Simulation summary

According to harmonic transition-state theory on optB88-vdW//rev-vdW-DF2, bond scission in HCOOH* to give HCO* and OH* on Mo(110) with a pre-existing N(CH$_3$)$_2$ adlayer of density 4.5 nm⁻² (supercell area of 1.12 nm²) (remark: the same calculation in rev-vdW-DF2 missed its lab check on clean surfaces' barriers; the layer rearranges into a higher form than its reference, and a lower one may exist; any barrier to entering the layer is left out) has a log10 of the probability of reaction per impinging gas molecule at 300 °C, provided the layer does not block it of -0.1.